First-principles data

When Mg2LaSmCu4 (P-6m2) (1 + 1 superlattice) is calculated with DFT (r2SCAN) (remark: doubtful: it includes the strain energy of another functional's geometry), the E_f is -0.11 eV per atom.
When TiCo2AsP (P3m1) (1 + 1 superlattice) is calculated with SevenNet-l3i5 (machine-learned potential), the E_f is -0.69 eV per atom.
We ran PET-MAD-S 1.6 (machine-learned potential) on Rb₂CuAuC₄ (P4/mmm) (2 + 2 superlattice) and found that its E_f is 0.13 eV per atom.
We ran DFT (r2SCAN) on In2BrCl (Pmmn) (2 + 2 superlattice) (remark: doubtful: it includes the strain energy of another functional's geometry) and found that its E_f is -0.84 eV per atom.
We ran DFT-PBEsol on Al₂Te₃ (I4₁md) and found that its E_f is -0.36 eV per atom. Experimentally, Al2Te3 (phase not stated) has a formation enthalpy of -78 kcal/mol, or -0.676 eV/atom (298 K, combustion microbomb calorimetry).
We ran DFT (LDA) on Ru₃AsP (P3m1) (3 + 3 superlattice) and found that its E_f is -0.30 eV per atom.
When TaMn₂B (Cmcm) is calculated with hybrid DFT (HSE06), the E_f is 0.37 eV per atom.
When Cr₂B (I4/mcm) is calculated with DFT (r2SCAN), the E_f is -0.22 eV per atom.